Simulation summary

Al$_7$BN$_8$ [Cm, no. 8], Cd atom occupying an Al lattice site (CdAl), chemically ordered alloy, 4b site, 4 N neighbors, mean bond length 1.90 Å
functional: DD-RSH-CAM
remark: this charge state isn't settled
distance between Cd and its nearest neighbor N in the -3 charge state: 2.12 Å
cadmium displacement from the lattice site in the -3 charge state: 0.08 Å